Calculated properties

Q: What does transition-state theory on optB88-vdW//r²SCAN+rVV10 give for the reaction O-H* + Hf(MeCp)2Me(OMe) → O-Hf(MeCp)2(OMe)* + CH4 (Hf(MeCp)2Me(OMe) = methoxo(methyl)bis(methylcyclopentadienyl)hafnium) on β-Si3N4(0001) with 6.0 OH/nm² and 6.0 NH/nm² (1.50 nm² slab cell, gas phase at 10 Pa) (remark: r2SCAN+rVV10 missed its lab check on sticking probabilities; a lower path may exist; the slab has a lower form; with estimated vibrations)?
A: The Arrhenius activation energy at 250 °C, relative to the adsorbed state is 0.80 eV, the log10 of the first-order rate constant for reaction of the adsorbed species, in s⁻¹, at 250 °C is 6.4, the log10(k_rev/s⁻¹) at 250 °C is -9.6 and the base-10 logarithm of the reactive sticking coefficient, 250 °C is -2.0.

Q: What does transition-state theory on rev-vdW-DF2//r²SCAN+rVV10 give for the reaction [C4H10O3P]* + Mo(PhEt)2 → [C4H10O3P]Mo(PhEt)* + PhEt (Mo(PhEt)2 = bis(ethylbenzene)molybdenum) at a full inhibitor layer of butylphosphonic acid (bound by BuPO3H2 + OH* → PC4H10O3* + H2O; 5.4 per nm²) on amorphous Al2O3 with 7.2 OH per 100 Å² of surface (1.11 nm² slab cell, gas phase at 10 Pa) (remark: not checked against measurements; crowded by its periodic images; from a constrained structure, not a true saddle; one patch of a glass that a learned potential made; the constraint may raise the top; the reference layer relaxed to a lower form; the slab has a lower form; with estimated vibrations)?
A: The Arrhenius activation energy at 250 °C, relative to the adsorbed state is 4.07 eV and the log10 of the first-order rate constant for reaction of the adsorbed species, in s⁻¹, at 250 °C is -27.0.

Q: What does transition-state theory on optB88-vdW//r²SCAN+rVV10 give for the reaction [C4H11O3Si]H* + HfCl4 → [C4H11O3Si]HfCl3* + HCl at a full inhibitor layer of butyltrihydroxysilane (bound by Si(nBu)(OH)3 → SiC4H11O3* + ½ H2; 5.4 per nm²) on bare W(110) (1.48 nm² cell, gas at 10 Pa) (remark: not checked against measurements; from a constrained structure, not a true saddle; with estimated vibrations)?
A: The Arrhenius activation energy at 250 °C, relative to the adsorbed state is 1.74 eV, the log10 of the first-order rate constant for reaction of the adsorbed species, in s⁻¹, at 250 °C is -5.5 and the base-10 logarithm of the reactive sticking coefficient, 250 °C is -17.9.

Q: What does transition-state theory on optB88-vdW//r²SCAN+rVV10 give for the reaction MoO2Cl2 → MoO2Cl* + Cl* at a full inhibitor layer of (diethylamino)trimethylsilane (bound by SiMe3(NEt2) → C4H10N* + SiC3H9*; 1.3 per nm²) on bare Mo(110) (1.54 nm² cell, gas at 10 Pa) (remark: not checked against measurements; a lower path may exist; from a constrained structure, not a true saddle; the inhibitors move aside, over an unknown barrier; the top may be a constrained point on the way into the layer; with estimated vibrations)?
A: The Arrhenius activation energy at 400 °C, relative to the adsorbed state is 0.77 eV, the log10 of the first-order rate constant for reaction of the adsorbed species, in s⁻¹, at 400 °C is 8.1, the log10(k_rev/s⁻¹) at 400 °C is -12.6 and the base-10 logarithm of the reactive sticking coefficient, 400 °C is -1.8.

Task: estimate the transition-state theory on optB88-vdW//r²SCAN+rVV10 result for the reaction O-H* + WF6 → O-WF5* + HF at a full inhibitor layer of bis(dimethylamino)dimethylsilane (bound by SiMe2(NMe2)2 + H* → SiC4H12N* + C2H7N; 2.1 per nm²), less one molecule per cell, on amorphous SiO2 with 4.1 OH per 100 Å² of surface (1.45 nm² slab cell, gas phase at 10 Pa) (remark: not checked against measurements; one patch of a glass that a learned potential made; the reference layer relaxed to a lower form; the slab has a lower form; with estimated vibrations).
Answer: Arrhenius activation energy at 400 °C, relative to the adsorbed state 1.08 eV, log10 of the first-order rate constant for reaction of the adsorbed species, in s⁻¹, at 400 °C 3.1, log10(k_rev/s⁻¹) at 400 °C 10.6 and base-10 logarithm of the reactive sticking coefficient, 400 °C -9.1

Q: What does transition-state theory on ωB97M-V//r²SCAN+rVV10 give for the reaction [C2H3O2]* + HfCp2Cl2 → Cl* + [C2H3O2]Hf(C5H5)2Cl* (HfCp2Cl2 = dichlorobis(cyclopentadienyl)hafnium) at a full inhibitor layer of acetic acid (bound by AcOH + OH* → C2H3O2* + H2O; 6.7 per nm²) on amorphous HfO2 with 6.7 OH per nm² (1.19 nm² cell, gas at 10 Pa) (remark: not checked against measurements; a higher saddle may lie on the way; an unconfirmed saddle; one patch of a glass that a learned potential made; with estimated vibrations)?
A: The Arrhenius activation energy at 250 °C, relative to the adsorbed state is 1.37 eV, the log10 of the first-order rate constant for reaction of the adsorbed species, in s⁻¹, at 250 °C is -1.5 and the log10 of the forward rate per site in s⁻¹ at 250 °C, ignoring the reverse reaction is -5.9.

Q: What does transition-state theory on r²SCAN+rVV10 give for the reaction [C8H17S]* + Ru(EtCp)2 → EtCp* + [C8H17S]Ru(EtCp) (Ru(EtCp)2 = bis(ethylcyclopentadienyl)ruthenium) at a full inhibitor layer of 1-octanethiol (bound by OctSH → C8H17S* + ½ H2; 6.1 per nm²), less one molecule per cell, on bare Cu(111) (1.48 nm² cell, gas at 10 Pa) (remark: not checked against measurements; a higher saddle may lie on the way; an inhibitor lifts off the surface, over an unknown barrier; from a constrained structure, not a true saddle; includes a rearrangement of the surface; the top may be a constrained point on the way into the layer; with estimated vibrations)?
A: The Arrhenius activation energy at 250 °C, relative to the adsorbed state is 2.69 eV, the log10(A / s⁻¹) for the reaction from the adsorbed state at 250 °C is 13.9, the log10 of the first-order rate constant for reaction of the adsorbed species, in s⁻¹, at 250 °C is -12.0 and the base-10 logarithm of the reactive sticking coefficient, 250 °C is -31.3.

Task: estimate the transition-state theory on r²SCAN+rVV10 result for the reaction Ru(EtCp)2 → C14H17Ru* + H* (by C-H scission; Ru(EtCp)2 = bis(ethylcyclopentadienyl)ruthenium) at a full inhibitor layer of 1,2-ethanedithiol (bound by ethanedithiol → C2H5S2* + ½ H2; 3.2 per nm²), less one molecule per cell, on Ru(0001) (clean surface) (1.57 nm² slab cell, gas phase at 10 Pa) (remark: not checked against measurements; with estimated vibrations).
Answer: Arrhenius activation energy at 250 °C, relative to the adsorbed state 0.22 eV, log10(A / s⁻¹) for the reaction from the adsorbed state at 250 °C 12.8, log10 of the first-order rate constant for reaction of the adsorbed species, in s⁻¹, at 250 °C 10.7, log10(k_rev/s⁻¹) at 250 °C 5.7 and base-10 logarithm of the reactive sticking coefficient, 250 °C 0.0

Q: What does transition-state theory on HSE06-D3(BJ)//r²SCAN+rVV10 give for the reaction C5H7O2* + H2O → Hacac + OH* at a full inhibitor layer of acetylacetone (enol) (bound by Hacac + OH* → C5H7O2* + H2O; 3.0 per nm²) on m-ZrO2(-111) hydroxylated with 4.5 bridging OH nm⁻² (1.33 nm² slab cell, gas phase at 10 Pa) (remark: r2SCAN+rVV10 missed its lab check on layers' densities and losses; an upper limit)?
A: The Arrhenius activation energy at 250 °C, relative to the adsorbed state is 1.56 eV, the log10 of the first-order rate constant for reaction of the adsorbed species, in s⁻¹, at 250 °C is -2.6 and the base-10 logarithm of the reactive sticking coefficient, 250 °C is -13.2.

Task: estimate the transition-state theory on optB88-vdW//r²SCAN+rVV10 result for the reaction pyridine → C5H4N* + H* (by C-H scission) on TiN(111) ending in a complete oxygen layer at the would-be nitrogen sites, with every third O atom bonded to H (0.93 nm² slab cell, gas phase at 10 Pa) (remark: r2SCAN+rVV10 missed its lab check on sticking probabilities; from a constrained structure, not a true saddle; with estimated vibrations).
Answer: Arrhenius activation energy at 250 °C, relative to the adsorbed state 3.71 eV, log10 of the first-order rate constant for reaction of the adsorbed species, in s⁻¹, at 250 °C -23.4, log10(k_rev/s⁻¹) at 250 °C -4.6 and base-10 logarithm of the reactive sticking coefficient, 250 °C -31.9

Q: What does transition-state theory on optB88-vdW//r²SCAN+rVV10 give for the reaction Hf(NMe2)4 → C8H23HfN4* + H* (by C-H scission; Hf(NMe2)4 = tetrakis(dimethylamido)hafnium) on pristine C54-TiSi2(001) (1.57 nm² slab cell, gas phase at 10 Pa) (remark: r2SCAN+rVV10 missed its lab check on sticking probabilities; the slab has a lower form; with estimated vibrations)?
A: The Arrhenius activation energy at 250 °C, relative to the adsorbed state is 0.99 eV, the log10 of the first-order rate constant for reaction of the adsorbed species, in s⁻¹, at 250 °C is 3.2, the log10(k_rev/s⁻¹) at 250 °C is 9.6 and the base-10 logarithm of the reactive sticking coefficient, 250 °C is 0.0.

Q: What does transition-state theory on HSE06-D3(BJ)//r²SCAN+rVV10 give for the reaction O-H* + Hf(NMe2)4 → O-Hf(NMe2)3* + HNMe2 (Hf(NMe2)4 = tetrakis(dimethylamido)hafnium) at a full inhibitor layer of bis(dimethylamino)dimethylsilane (bound by SiMe2(NMe2)2 + H* → SiC4H12N* + C2H7N; 3.1 per nm²), less one molecule per cell, on amorphous Ta2O5 with 4.7 OH per 100 Å² of surface (1.27 nm² slab cell, gas phase at 10 Pa) (remark: not checked against measurements; from a constrained structure, not a true saddle; one patch of a glass that a learned potential made; the slab has a lower form; with estimated vibrations)?
A: The Arrhenius activation energy at 250 °C, relative to the adsorbed state is 0.39 eV, the log10 of the first-order rate constant for reaction of the adsorbed species, in s⁻¹, at 250 °C is 4.7, the log10(k_rev/s⁻¹) at 250 °C is 5.6 and the base-10 logarithm of the reactive sticking coefficient, 250 °C is -6.3.

Q: What does transition-state theory on HSE06-D3(BJ)//r²SCAN+rVV10 give for the reaction Ru(tmm)(CO)3 → Ru(tmm)(CO)2* + CO (Ru(tmm)(CO)3 = tricarbonyl(trimethylenemethane)ruthenium) at a full inhibitor layer of (dimethylamino)trimethylsilane (bound by SiMe3(NMe2) + H* → SiC3H9* + C2H7N; 2.5 per nm²), less one molecule per cell, on a-Si2N2O with NH2, OH and NH surface densities of 1.7, 3.4 and 3.4 nm⁻² (1.18 nm² slab cell, gas phase at 10 Pa) (remark: not checked against measurements; its edge-sharing tetrahedra may be unusually reactive; one patch of a glass that a learned potential made; the slab has a lower form; with estimated vibrations)?
A: The Arrhenius activation energy at 250 °C, relative to the adsorbed state is 1.86 eV, the log10 of the first-order rate constant for reaction of the adsorbed species, in s⁻¹, at 250 °C is -4.2, the log10(k_rev/s⁻¹) at 250 °C is 7.0, the kB T² d ln k_des/dT for the gaseous product at 250 °C is 0.25 eV, the log10 of the rate coefficient for desorption of the gaseous product in s⁻¹ at 250 °C is 10.9 and the base-10 logarithm of the reactive sticking coefficient, 250 °C is -16.7.

Q: What does transition-state theory on HSE06-D3(BJ)//r²SCAN+rVV10 give for the reaction [C2H3O2]* + MoCl5 → Cl* + [C2H3O2]MoCl4* at a full inhibitor layer of acetic acid (bound by AcOH + OH* → C2H3O2* + H2O; 5.6 per nm²) on Cu2O(100) with 5.6 bridging OH/nm² (model of native copper oxide) (1.43 nm² slab cell, gas phase at 10 Pa) (remark: not checked against measurements; from a constrained structure, not a true saddle; its electronic state is in doubt; the top may be a constrained point on the way into the layer; with estimated vibrations)?
A: The Arrhenius activation energy at 400 °C, relative to the adsorbed state is 0.88 eV, the log10 of the first-order rate constant for reaction of the adsorbed species, in s⁻¹, at 400 °C is 5.9, the log10(k_rev/s⁻¹) at 400 °C is 4.0 and the log10 of the forward rate per site in s⁻¹ at 400 °C, ignoring the reverse reaction is -1.1.